Computed values

With DD-PBE0 on HSE06 geometries, we obtain for N_O-V_Al in theta-aluminium oxide (charge -1, spin 1/2, on the Al site with 4 O at a mean 1.77 Å and the O site with 3 Al at a mean 1.79 Å, about C1 symmetry, nucleus: Al with 3 O at 1.74 to 1.78 Å and 1 N at 1.89 Å, 1.89 Å from the atom with the most spin) (remark: this charge is never the stable one) a ²⁷Al quadrupolar coupling constant of 11.2 MHz and a local spin population from Voronoi analysis of 0.007 electrons. Calculations on Sc on Al's site next to a vacancy of N in wurtzite AlN (space group P63mc) (charge -1, spin 1, about Cs symmetry, nucleus: Al with 4 N at 1.86 to 1.93 Å, 3.05 Å from the atom with the most spin) with r2SCAN on HSE06 geometries yield a ²⁷Al quadrupolar coupling constant of 3.48 MHz and a local spin population from Voronoi analysis of 0.048 electrons.